Computed values

SevenNet-0 (machine-learned potential) run on tetragonal K2TeBr4I2 (#87), substitutional Se on the Te site, 1-in-4 replacement finished: substitutional energy = 1.29 eV
HSE06 run on orthorhombic intermetallic V3Ir5 (#38), substitutional Rh on the Ir site (site 2 of 3), 1-in-20 replacement finished: density of electronic states g(E) within roughly 0.4 eV on either side of the Fermi level = 0.563 states/eV per atom
rev-vdW-DF2 run on In2Ga4Te3Se3 (Cm) finished: hole effective mass (harmonic mean over directions) = 0.267 m_e
rVV10 run on cubic tantalum cobalt silicide TaCoSi (#216), substitutional Hf on the Ta site, 1-in-8 replacement finished: substitutional energy = 0.26 eV
N12 run on rhombohedral indium gallium phosphide In3GaP4 (#160), substitutional Pb on the In site (site 2 of 6), 1-in-18 replacement (remark: doubtful) finished: total magnetic moment per cell = 0.255 μB, largest on-site spin moment = 0.029 μB
HSE06 run on monoclinic Mn2ScYCSi2 (#8), (0 1 0) surface, film 7.4 angstroms in thickness finished: density of electronic states g(E) within roughly 0.2 eV on either side of the Fermi level = 0.350 states/eV per atom, spin polarization P close to the Fermi level = 29.62 %, largest on-site spin moment = 3.287 μB
HSE06 run on SrMo6Se8 (R-3), Te substituting for Se (3-fold site), 1 in 16 finished: density of electronic states g(E) within roughly 0.4 eV on either side of the Fermi level = 0.297 states/eV per atom
TM run on AgCu3Al12 (Fmmm), Li substituting for Cu (next to 4 Ag and 8 Al), 1 in 6 (remark: doubtful: it includes the strain energy of another functional's geometry) finished: substitutional energy = -0.07 eV
r²SCAN+D3(BJ) run on montroydite (HgO), substitutional Au on the Hg site, 1-in-16 replacement finished: unit-cell edge length a = 6.664 angstrom, b = 5.422 angstrom, c = 3.553 angstrom, average distance from the dopant site to its 2 nearest neighbors = 2.036 angstrom, volumetric strain based on volume per atom = -1.252 %
r2SCAN run on HfPdNi (I4mm) finished: unit-cell edge length a = 3.289 angstrom, c = 8.510 angstrom, mass per unit volume = 12.40 g/cm^3, average nearest-neighbor distance = 2.691 angstrom, minimum atomic pair distance r_min = 2.659 angstrom
HSE06 run on orthorhombic BaTeI (#71) finished: computed smallest direct gap = 1.991 eV
PBEsol run on rhombohedral magnesium zinc sulfide Mg2Zn5S7 (#160), substitutional Cd on the Zn site (site 5 of 5), 1-in-15 replacement finished: substitutional energy = 0.41 eV